Computed values

1. BaAu3GaAl (Cmcm, orthorhombic): DFT-r2SCAN 450 nm reflectance 56 %, 550 nm reflectance 57 %, 633 nm reflectance 59 %, 650 nm reflectance 60 %